Computed values

* monoclinic Ga2SeTe2(010) surface (space group Cc), film 14.0 angstroms in thickness: DFT (LDA) electron affinity χ 4.6 eV
* MgS2 (space group Pa-3), (110) surface, 8.6 Å film: TPSS electron affinity χ 3.2 eV
* BiIn3S6 (space group P21/m), (010) surface, 5.8 Å film: HISS+SOC electron affinity χ 4.7 eV
* rhombohedral ordered Hf0.75Ti0.25S2 (space group R-3m), freestanding sheet, 3-layer slab: HSE06+D3 electron affinity χ 5.3 eV
* orthorhombic Cu2MgSiS2Se2(110) surface (space group Fmm2), film 13.8 angstroms in thickness: N12-SX electron affinity χ 3.9 eV
* Ba2GeBi2 (space group C2/m), (010) surface, 6.9 Å film: sX-LDA electron affinity χ 3.0 eV
* orthorhombic TaCa2Na3O6(001) surface (space group Fddd), film 9.8 angstroms in thickness: DFT-r2SCAN electron affinity χ 0.7 eV
* tetragonal HfFe2F8(110) surface (space group I-42m), film 10.4 angstroms in thickness: DFT-PBEsol (remark: doubtful: the cell isn't fully relaxed) electron affinity χ 5.2 eV
* tetragonal Bi2Ni2ZrMg(110) surface (space group I-42d), film 4.4 angstroms in thickness: DFT (LDA) electron affinity χ 3.9 eV
* hafnium disulphide, freestanding sheet: HISS electron affinity χ 4.9 eV
* CsCdInP2 (space group C2/m), (100) surface, 6.8 Å film: TASK electron affinity χ 1.4 eV
* trigonal Cd2MgS2Te(11-20) surface (space group P3m1), film 10.6 angstroms in thickness: HISS+SOC electron affinity χ 3.6 eV